Calculated properties

Formula	Symmetry	Functional	Softest optical mode frequency at q = 0 (negative if unstable) [cm⁻¹]
TiNbAl₂	Fm3̄m, no. 225	MACE-MPA-0 (machine-learned potential)	26.10